Computed values

At the rev-vdW-DF2 level, the reaction Co(iPr-dad)2* → Co(CH3CH(CH3)NCHCNCH(CH3)CH3)(iPr-dad)* + H* on Si-terminated CoSi2(111) precovered with 6.1 Co per nm² (1.49 nm² cell, iPr-dad: 1,4-diisopropyl-1,4-diazabutadiene) (remark: this method missed its lab check on clean surfaces' barriers) shows an activation barrier from the adsorbed reactant of 0.06 eV and an energy of the transition state relative to the gas-phase reactant of -3.44 eV. According to rev-vdW-DF2, the reaction Rh(hfac)(CO)2* → Rh(CO)2* + hfac* on Rh(211) precovered with 10.1 H per nm² (1.78 nm² cell, hfac: hexafluoroacetylacetonate) (remark: this method missed its lab check on clean surfaces' barriers; the barrier may be far too high, as the path may not begin at the reactant's lowest pose; DFT didn't follow the whole path) has an activation barrier from the adsorbed reactant of 1.05 eV and an energy of the transition state relative to the gas-phase reactant of -1.90 eV. At the r2SCAN+rVV10//rev-vdW-DF2 level, CH2NC(ads) → CH2(ads) + CN(ads) on Mo5Si3(110) with Si termination (remark: the same calculation in rev-vdW-DF2 missed its lab check) shows an activation barrier from the adsorbed reactant of 1.13 eV. At the optB88-vdW//rev-vdW-DF2 level, the surface reaction RuCl2(CO)3_ads → RuCl2(CO)2_ads + CO_ads on Ru(0001) with a B precoverage of 23.6 × 10¹⁴ atoms/cm² (1.02 nm² cell) (remark: the same calculation in rev-vdW-DF2 missed its lab check on clean surfaces' barriers; the surface itself rearranges; the layer has a lower arrangement that the search missed; the barrier may be too high, as the path starts above the reactants' lowest state; the saddle has no imaginary mode on a rigid slab; the search may have missed a lower arrangement of the layer; a lower path, on which other bonds change too, may exist) shows an activation barrier from the adsorbed reactant of 0.49 eV. According to r2SCAN+rVV10//rev-vdW-DF2, CH3OH* → CH2OH* + H* on the Al-terminated D0₂₃ ZrAl3(110) surface (remark: the same calculation in rev-vdW-DF2 missed its lab check) has an activation barrier from the adsorbed reactant of 1.67 eV and an energy of the transition state relative to the gas-phase reactant of 0.80 eV. According to RPBE//rev-vdW-DF2, the reaction Ir(MeCp)(cod)* → Ir(cyclo[CCH2CH2CHCHCH2CH2CH])(MeCp)* + H* on Ir(111) precovered with 7.4 O per nm² (1.61 nm² cell, cod: 1,5-cyclooctadiene) (remark: includes a transfer of charge that depends on the cell, and is probably overstated; the reactant is unbound in this method, so this means little) has an activation barrier from the adsorbed reactant of 1.94 eV. According to r2SCAN+rVV10//rev-vdW-DF2, the transfer of one hydrogen atom from CoH(PF3)4* to the surface, leaving Co(PF3)4*, on Co/Si-terminated CoSi(100) with Si preadsorbed at an areal density of 14.1 nm⁻² (1.56 nm² cell) (remark: the same calculation in rev-vdW-DF2 missed its lab check on clean surfaces' barriers; the surface itself rearranges; the slab's lower magnetic state isn't used) has an activation barrier from the adsorbed reactant of 0.35 eV and an energy of the transition state relative to the gas-phase reactant of -0.34 eV. According to rev-vdW-DF2, Hf(HBr)N* formation from Hf(NH)Br* on Hf/N-terminated HfN(100) (remark: this method missed its lab check; the path's real top is probably higher; only an estimate, as no saddle converged) has an activation barrier from the adsorbed reactant of 3.40 eV.